{"formula": "orthorhombic Hf0.5Zr0.5O2(100) on amorphous SiO2", "case": "Hf atom (bonded to 6 O at 2.02 to 2.16 Å; 2.4 Å from the defect's centre; 3.9 Å into the orthorhombic Hf0.5Zr0.5O2 from the interface) at an O vacancy (charge +2; 4.5 Å into the orthorhombic Hf0.5Zr0.5O2 from the interface) in a stack", "xc": "hybrid DFT (HSE06)", "remark": "one small model of the interface; the alloy is an ordered stand-in; includes a wider rearrangement of the stack", "IAO atomic charge of hafnium in the electronic ground state [e]": 1.51}